monoclinic HfO2 (P2_1/c), Zr–vacancy complex (Zr_Hf–Vac_O), O site with Hf coordination number 4 and average bond distance 2.20 Å, supercell moment 1 μB for charge +1, 0 μB for charge 0, metastable atomic arrangement for charge +1; DD-r2SCAN; generalized coordinate change ΔQ, charge states +1/0 2.76 amu^½ Å; ΔR_max between charge states +1 and 0 0.10 Å